{"compound": "ordered W0.5Mo0.5ZrSe4", "space_group": "No. 25", "method": "r2SCAN", "remark": "doubtful: it includes the strain energy of another functional's geometry", "formation energy referenced to the Pmm2 phases of WMo3Se8 and WZr3Se8 [meV per atom]": 62.20}